First-principles data

initially bare Ir(100), after adsorbing 0.9 S per nm², 1.18 nm² cell | r²SCAN+rVV10 (remark: from a provisional projection) | mean ICOHP per S–Ir bond, added S with 4 Ir neighbours -2.69 eV | avg. S-Ir bond order from ICOBI, added S on 4 Ir 0.42